Simulation summary

r2SCAN+U predicts that MgVP$_2$O$_7$ in P2$_1$/c has an elastic constant (C44) of 54.8 GPa, an elastic constant (C55) of 67.7 GPa, an elastic constant (C66) of 89.8 GPa, an elastic constant (C15) of -18.2 GPa, an elastic constant (C25) of -24.5 GPa and an elastic constant (C35) of 24.0 GPa. r2SCAN meta-GGA predicts that NdSF in P4/nmm has an electrons per atom (filled shells, Nd 5d) of 1.5, a band centre from the valence band top (filled shells, Nd 5d) of -3.60 eV, an electrons per atom (filled shells, S 3p) of 4.7, a band centre from the valence band top (filled shells, S 3p) of -1.58 eV, an electrons per atom (filled shells, F 2p) of 5.6 and a band centre from the valence band top (filled shells, F 2p) of -5.50 eV.